Computed values

Calculations on polar orthorhombic (Pca21) Hf0.5Zr0.5O2 with Sr on 6.25% of the cation sites and compensating vacancies on 3.12% of the O sites ((111) film at +2% biaxial strain, one quasi-random Hf15Zr15Sr2O62 cell, single domain, axis 1 the long one and 3 along the polarization as counted from fluorite) with r2SCAN+rVV10 (remark: not checked against measurements) yield an elastic constant C44 of 75 GPa, an elastic constant C55 of 55 GPa and an elastic constant C66 of 69 GPa.

Calculations on polar orthorhombic (Pca21) Hf0.5Zr0.5O2 with Al on 6.25% of the cation sites and compensating vacancies on 1.56% of the O sites ((001) film at -3% biaxial strain, one quasi-random Hf15Zr15Al2O63 cell, single domain, axis 1 the long one and 3 along the polarization as counted from fluorite) with r2SCAN meta-GGA (remark: not checked against measurements) yield an elastic constant C44 of 75 GPa, an elastic constant C55 of 79 GPa and an elastic constant C66 of 128 GPa.

Calculations on Al-doped polar orthorhombic ZrO2 (Pca2₁) with Al on 6.25% of cation sites, compensating vacancies on 1.56% of O sites, and the dopants filling adjacent cation planes normal to b in turn (stress-free, Zr30Al2O63 cell, single domain, axis 1 the long one and 3 along the polarization as counted from fluorite) with DFT (PBEsol) (remark: not checked against measurements) yield an elastic constant C44 of 70 GPa, an elastic constant C55 of 59 GPa and an elastic constant C66 of 95 GPa.

With r2SCAN meta-GGA, we obtain for La,Ce-codoped polar orthorhombic (Pca2_1) HfO2 with La on 12.5% and Ce on 6.25% of the cation sites and compensating vacancies on 3.12% of the O sites (stress-free, one quasi-random Hf26La4Ce2O62 cell, single domain, axis 1 the long one and 3 along the polarization as counted from fluorite) (remark: not checked against measurements; the polar phase is strongly distorted) an elastic constant C44 of 74 GPa, an elastic constant C55 of 64 GPa and an elastic constant C66 of 84 GPa.

With HSE06 hybrid DFT, we obtain for polar orthorhombic (Pca21) ZrO2 with Lu on 6.25% of the cation sites and Ta on 6.25% of the cation sites (stress-free, one quasi-random Zr28Lu2Ta2O64 cell, single domain, axis 1 the long one and 3 along the polarization as counted from fluorite) (remark: not checked against measurements) an elastic constant C44 of 88 GPa, an elastic constant C55 of 81 GPa and an elastic constant C66 of 120 GPa.

Calculations on polar orthorhombic (Pca21) Hf0.5Zr0.5O2 with Ge on 6.25% of the cation sites ((001) film at +2% biaxial strain, one quasi-random Hf15Zr15Ge2O64 cell, single domain, axis 1 the long one and 3 along the polarization as counted from fluorite) with DFT (PBEsol) (remark: not checked against measurements) yield an elastic constant C44 of 75 GPa, an elastic constant C55 of 29 GPa and an elastic constant C66 of 75 GPa.

Calculations on Hf0.5Zr0.5O2:Cd (Pca2₁, 6.25% cation-site substitution, 3.12% of O sites vacant for charge balance) (stress-free, one quasi-random Hf15Zr15Cd2O62 cell, single domain, axis 1 the long one and 3 along the polarization as counted from fluorite) with r2SCAN+rVV10 (remark: not checked against measurements) yield an elastic constant C44 of 81 GPa, an elastic constant C55 of 80 GPa and an elastic constant C66 of 110 GPa.

Calculations on HfO2:Sr (Pca2₁, 6.25% cation-site substitution, 3.12% of O sites vacant for charge balance) ((111) film at 0% biaxial strain, one quasi-random Hf30Sr2O62 cell, single domain, axis 1 the long one and 3 along the polarization as counted from fluorite) with r2SCAN meta-GGA (remark: not checked against measurements) yield an elastic constant C44 of 90 GPa, an elastic constant C55 of 76 GPa and an elastic constant C66 of 107 GPa.

With HSE06 hybrid DFT, we obtain for La,Ge-codoped polar orthorhombic (Pca2_1) Hf0.5Zr0.5O2 with La on 12.5% and Ge on 6.25% of the cation sites and compensating vacancies on 3.12% of the O sites (stress-free, one quasi-random Hf13Zr13La4Ge2O62 cell, single domain, axis 1 the long one and 3 along the polarization as counted from fluorite) (remark: not checked against measurements; the polar phase is strongly distorted) an elastic constant C44 of 57 GPa, an elastic constant C55 of 47 GPa and an elastic constant C66 of 78 GPa.

With r2SCAN meta-GGA, we obtain for polar orthorhombic (Pca21) Hf0.5Zr0.5O2 ((101) film at -3% biaxial strain, one quasi-random Hf16Zr16O64 cell, single domain, axis 1 the long one and 3 along the polarization as counted from fluorite) (remark: not checked against measurements) an elastic constant C44 of 100 GPa, an elastic constant C55 of 97 GPa and an elastic constant C66 of 146 GPa.

With HSE06 hybrid DFT, we obtain for Y,Ga-codoped polar orthorhombic (Pca2_1) ZrO2 with Y on 3.12% and Ga on 3.12% of the cation sites and compensating vacancies on 1.56% of the O sites (stress-free, one quasi-random Zr30YGaO63 cell, single domain, axis 1 the long one and 3 along the polarization as counted from fluorite) (remark: not checked against measurements) an elastic constant C44 of 78 GPa, an elastic constant C55 of 67 GPa and an elastic constant C66 of 106 GPa.

Calculations on polar orthorhombic (Pca21) Hf0.5Zr0.5O2 with La on 6.25% of the cation sites, compensating vacancies on 1.56% of the O sites and uncompensated vacancies on 1.56% of the O sites (stress-free, one quasi-random Hf15Zr15La2O62 cell, single domain, axis 1 the long one and 3 along the polarization as counted from fluorite) with r2SCAN+rVV10 (remark: not checked against measurements; the gap is narrow, which makes responses unsure) yield an elastic constant C44 of 88 GPa, an elastic constant C55 of 82 GPa and an elastic constant C66 of 113 GPa.